First-principles data

InAlPSb in P1, no. 1, neutral V_Sb defect (site 2 of 4), cell size N_atoms = 32 by HSE06 => computed HOMO-LUMO energy gap ΔEHL 0.000 eV
ZrSeTe in C2/m, no. 12, atomically thin sheet, 2 layers thick by HSE06+D3(BJ) => computed direct band gap 0.535 eV